Calculated properties

crystal, space group, case, functional, remark, result
YVO2(SeO3)2, "P2_1/c, No. 14", -, r²SCAN, -, "phonon mean-free-path at a normalised accumulated thermal conductivity of 0.5 at 300 K (Peierls–Boltzmann equation, r²SCAN) 8.1 nm; directionally averaged lattice thermal conductivity κl at 300 K for a monoisotopic composition (Peierls–Boltzmann equation, r2SCAN) 0.94 W/m-K; fractional four-phonon contribution to the inverse lifetime of heat-carrying phonons at 300 K from Boltzmann transport theory at the r2SCAN level 35.2 %; r2SCAN-BTE phonon thermal conductivity at 300 K, maximised over all directions 1.18 W/m-K"
Pb2YSbO6, "C2/c, No. 15", temperature: 300, HSE, -, "lattice thermal conductivity (LTC) along the highest-LTC direction, HSE06-BTE, 300 K 1.58 W/m-K; Tr(κL)/3 of the isotope-pure crystal at 300 K from the phonon Boltzmann equation with HSE06 1.41 W/m-K; four-phonon scattering rate normalized to the total rate for heat-carrying phonons at 300 K (BTE at the HSE06 level) 13.8 %; phonon mean free path at 50% cumulative lattice thermal conductivity at 300 K (BTE, HSE06) 8.5 nm; BTE-calculated a-axis lattice thermal conductivity κL at T = 300 K at the HSE06 level 1.39 W/m-K; lattice contribution to the thermal conductivity along b at 300 K (Boltzmann transport, HSE06 hybrid functional) 1.28 W/m-K"
Mg2SnGeN4, "Pmn2_1, No. 31", "plane: (1 0 0), donors: 10, acceptors: 10, bias: 0.6, permittivity: 11.7", "Kwant, on bands from HSE06 with spin-orbit coupling", with a chosen permittivity of 11.7, tunneling current density at 0.6 V reverse bias 2.1 log₁₀ of A/cm²; zero-bias tunneling resistance -0.4 log₁₀ of Ω cm²; tunnel diode peak current density JP -1.33 log₁₀ of A/cm²
Tb(SH)S, "P2_1/m, No. 11", -, r²SCAN, -, crystal density 4.82 g/cm3; E_compound − E_competing phases 0 meV atom⁻¹
Sc3Pt2In3, "P-62m, No. 189", -, r²SCAN, -, electrical resistivity at 300 K 29.8 μΩ-cm
Ca2Ge3O8, "C2/m, No. 12", -, "an optimally tuned hybrid (PBE-based, with a spin-orbit correction)", -, "offset of the lowest direct gap above the band gap, calculated with the optimally tuned hybrid 0.32 eV"
K2HgGeSe4, "I-42m, No. 121", -, HSEsol, without LO-TO splitting, highest-frequency Γ mode without LO–TO splitting 283 1/cm
SrZn, Cmcm, -, r²SCAN, the magnetic order is undecided, magnetic moment 0.07 μB per atom
ZnBeO2, "I-42d, No. 122", -, r²SCAN, -, crystal density 4.91 g/cm3; E_compound − E_competing phases 43 meV atom⁻¹; cohesive energy Ec 4.98 eV/atom
YPdGa, "Pnma, No. 62", -, r²SCAN, -, "signed spin polarisation of the current (majority +, minority −) 0.00 %; smallest principal value of the plasma frequency tensor 3.08 eV; maximum plasma frequency over all directions 4.12 eV; ρλ product 16.0 10⁻¹⁶ Ω m²; resistivity times electron mean free path along the axis where the product is smallest 13.4 10⁻¹⁶ Ω m²; product of bulk resistivity and mean free path along the least favourable axis 25.0 10⁻¹⁶ Ω m²"
Au8GeS6, "Pna2_1, No. 33", -, r²SCAN, -, G 10 GPa; Young's modulus 28 GPa
pyrite CuS2, -, -, time-dependent r2SCAN, -, position of the main maximum of −Im(1/ε) in TD-DFT 21.8 eV